formula; space group; system; method; longest As–neighbour distance in the first coordination sphere [Å]; strain averaged over the two transverse directions [%]
ordered Al0.625Ga0.375P0.5As0.5; P1; ε_[100] = -3%, uniaxial; GGA-PBEsol; 2.744; 1.304